DFT results

hydroxylated α-cristobalite SiO₂(101) (single silanols, 4.9 OH/nm²), Cl atom (in Cl3HHfInO2; bonded to Hf; one of 2 alike) of the adsorbed product of the step In-O-H* + HfCl4 → In-O-HfCl3* + HCl (earlier: InMe3 binds at O-H and loses Me as CH4, then H2O replaces the grafted group's Me with OH, releasing CH4 (twice)), surface concentration Γ = 0.61 nm⁻²
functional: PBEsol ΔSCF on r2SCAN+rVV10 geometries
remark: not checked against measurements; the product may have lower forms
Cl 2p3/2 core-level shift with respect to Hf-bound Cl in gaseous HfCl₄: -1.81 eV

low-density a-InGaZnO₄ (ρ = 5.53 g/cm³), O atom (bonded to 2 In and 1 Ga; 2.83 Å from the defect) at an O vacancy holding one H (charge -1; as H on metal; the missing O was bonded to 3 In and 1 Ga; nearest metals Ga at 1.9 Å, In at 2.6 Å, In at 2.7 Å, In at 3.1 Å and Ga at 3.2 Å)
functional: DFT-r2SCAN
remark: such values missed their lab check; a learned potential made the glass; metals trap two of the electrons, and in HSE06 such forms are almost never as stable as charge +1; includes a lasting rearrangement of the glass
¹⁷O C_Q: 6.45 MHz
asymmetry parameter of the nuclear quadrupole interaction: 0.20

hydrogenated amorphous silicon carbide (a-SiC:H, 42 at.% H, Si₄₀C₄₄H₆₀ cell), reaction Si-C + H2 → Si-H + H-C of one molecule with one Si-C bond, single typical site: bond length 1.88 Å, Si under attack with 1 H and 3 C neighbors, departing C with 2 H and 2 Si neighbors at 108°, 111° and 112° to the bond
functional: r2SCAN+rVV10
remark: the glass is a bond-switching model
zero-point vibrational energy correction for the pre-reactive complex with respect to the separated molecule and glass: 0.10 eV
ZPVE contribution to the reaction energy ΔE_r (w.r.t. the gas-phase reactant and guest-free glass): 0.25 eV

isolated neutral Mg–Tc atom pair, different orbitals for different spins, lowest state found
functional: scalar-relativistic r2SCAN
remark: spin-contaminated, so the true ground state's may differ
net unpaired electron count at an internuclear distance of 0.7 Å: 1
net unpaired electron count at an internuclear distance of 0.9 Å: 1
net unpaired electron count at an internuclear distance of 2 Å: 3
net unpaired electron count at an internuclear distance of 2.2 Å: 3